DFT results

## cubic AuMgPdZn (110) surface (space group F-43m, #216), 11.1 Å thick film
r2SCAN+SOC results
remark: doubtful
DOS within ~0.2 eV of EF: 0.345 states/eV per atom